DFT results

Task: estimate the r2SCAN+rVV10 result for Ti$_{2}$OCl (#164).
Answer: ρ 4.32 g/cm³, energy relative to competing phases 175 meV/atom, atomization energy per atom 5.50 eV per atom and density of states at the Fermi level 0.59 per eV per atom

Q: What does r2SCAN+U give for HfMnSr$_{2}$O$_{6}$ (#87)?
A: The formation energy per atom is -3.15 eV per atom.